hybrid DFT (HSE06) run on wurtzite aluminum nitride (P6_3mc), S_N–Hf_Al pair, charge +1, spin 1/2, about Cs symmetry, nucleus: Al with 4 N at 1.86 to 1.90 Å, 3.23 Å from the atom with the most spin, mean of 2 alike finished: ²⁷Al nuclear quadrupole coupling constant (NQCC) = -2.91 MHz, ηQ = 0.81, atomic spin population (Voronoi partitioning) = 0.006 electrons, p-orbital spin population in the atom's PAW sphere = 0.001 electrons, d-projected spin magnetization within the atom's PAW sphere = 0.001 electrons